Formula, Space group, System, Method, Remark, Result, measured
NaBi3S5, C2/m, -, r2SCAN meta-GGA, -, electronic contribution to the dielectric constant 10.01, -
MgAl4Te7, Imm2, -, HSEsol, -, volume 31.6 Å³/atom, -
Ag2Sn2Ge3P6, I-42m, -, r2SCAN+rVV10, -, bulk modulus K 59 GPa, -
HgZnI4, I41cd, (112) surface, r2SCAN meta-GGA, -, surface energy 0.10 J/m², -
Ba2BiHgO6, I4/m, -, r2SCAN meta-GGA, -, magnetic moment per atom 0.00 μB/atom, -
CuGaTi2O6, C2/m, -, r2SCAN meta-GGA, -, static dielectric constant ε_0 22.3, -
CuCoO2, P42/mmc, -, r2SCAN+U, -, bulk modulus K 150 GPa, -
Dy6ZnTiO12, Cm, "gap: HSE06, wavelength: 589, thickness: 500", r2SCAN with independent particles and HSE06's gap, -, difference in optical absorption threshold between polarizations 0.08 eV; absorption coefficient at 589 nm 0.00 per μm; maximum theoretical power conversion efficiency (PCE) of a solar absorber layer 500 nm thick 0.0 %; ε_∞ (IPA) 3.81; Abbe's number 43.4, -
SrNdGaGeO6, P-1, -, r2SCAN meta-GGA, -, formation enthalpy -2.71 eV/atom, -
CoBO3, Ama2, -, r2SCAN meta-GGA, -, crystal density 4.57 g/cm3; decomposition energy (negative if stable) 128 meV atom⁻¹; cohesive energy per atom 5.69 eV/atom, -
La2ZnGeC6, P-6m2, spin-orbit: if heavy, r2SCAN meta-GGA, -, "line resistivity at 8 nm linewidth and 300 K (square cross-section, r2SCAN with any spin-orbit coupling correction) 40.1 μΩ-cm", -
GdRu2Sb, Fm-3m, temperature: 300, r2SCAN meta-GGA, without scattering by electrons or spins, "largest principal value of the r2SCAN BTE lattice thermal conductivity tensor at 300 K 8.83 W/(m·K); average lattice thermal conductivity κ_L at 300 K without isotope scattering (Boltzmann transport equation, r2SCAN) 9.56 W/(m·K); κ_ph,a (300 K, r2SCAN BTE) 8.83 W/(m·K); component of the lattice thermal conductivity tensor along b at 300 K (DFT-r2SCAN, BTE) 8.83 W/(m·K); lattice thermal conductivity along the c axis at 300 K (BTE, r2SCAN) 8.83 W/(m·K)", -
La2ThO4Te(103) surface, P4/mmm, -, r2SCAN+rVV10, -, surface energy 0.99 J/m², -
Na2BaMo2O8, C2/c, -, r2SCAN meta-GGA, -, shear modulus 10 GPa; Young's modulus 26 GPa, -
Fe2Ge3, P-4c2, -, r2SCAN meta-GGA, -, volume 14.0 Å³/atom, -
TiTa2W3Ru3Sn, P4/nmm, -, r2SCAN meta-GGA, -, crystal density 14.48 g/cm3; cohesive energy per atom 6.90 eV/atom; density of states at the Fermi energy 0.618 per eV per atom, -
Mg4VS5, I4/m, -, HSE06 hybrid DFT, -, calculated energy gap 3.06 eV, -
NaF3, P-3, -, r2SCAN meta-GGA, -, magnetic moment per atom 0.00 μB/atom, -
CsK2Fe8Te8, Immm, -, r2SCAN meta-GGA, -, crystal density 5.06 g/cm3; decomposition energy (negative if stable) 38 meV atom⁻¹; cohesive energy per atom 3.46 eV/atom; density of states at the Fermi energy 0.33 per eV per atom, -
ordered ZnSn0.5Ge0.5As2, I-4, -, HSE06 hybrid DFT, -, calculated min. direct gap 0.88 eV, -
Re2IrB6, P-62m, -, r2SCAN meta-GGA, -, shear modulus 238 GPa; Young's modulus 579 GPa, -
Cs2Ni2W3O12, P213, temperature: 300, "Boltzmann equation in PET-OMat, on a structure that the potential relaxed and DFT didn't", without scattering by spins, phononic thermal conductivity κ_ph parallel to the crystallographic b axis at 300 K from the BTE with a machine learning potential (MLP) 0.70 W/(m·K); κ_L along c at 300 K (MLIP-BTE) 0.70 W/(m·K), -
Cu9Sc5Se12, P31m, -, r2SCAN+rVV10, -, shear modulus 32 GPa; Young's modulus 83 GPa, -
Bi8Ni8O23, Pmn21, -, r2SCAN meta-GGA, -, crystal density 8.49 g/cm3; decomposition energy (negative if stable) 69 meV atom⁻¹; cohesive energy per atom 4.23 eV/atom, -
LiTi3N4, Pm-3m, -, r2SCAN meta-GGA, -, formation enthalpy -1.68 eV/atom, -
Ca4SnTe5, P4/nmm, -, r2SCAN+rVV10, -, formation enthalpy -1.59 eV/atom, -
Fe3Al, I4/mmm, -, r2SCAN meta-GGA, -, shear modulus 45 GPa; Young's modulus 124 GPa, "Fe3Al (DO3, Fm-3m): Young's modulus = 140 GPa (listed for Cr-containing Fe3Al (about 5% Cr, minor Mo, Nb, Zr, B))"
LuZrCo4(100) surface, F-43m, non-spin-polarized, DFT (PBEsol), -, electron work function 3.92 eV, -
CoCrWO6, P312, wavelength: 193, HSE06 hybrid DFT, -, "refractive index n at 193 nm from the HSE06 band structure 2.13; birefringence Δn (λ = 193 nm, HSE06 bands) 0.029", -
BaLa2Si2O8, C2/c, -, r2SCAN meta-GGA, -, magnetic moment per atom 0.00 μB/atom, -
ScGeSbTe4, Pnma, -, phonons at Γ and the response to a field (r2SCAN), -, low-frequency dielectric constant used as input to AMSET 26.0; effective polar phonon energy 10 meV, -
Sc4As3Te, R-3m, -, DFT (PBEsol), -, shear modulus 55 GPa; Young's modulus 136 GPa, -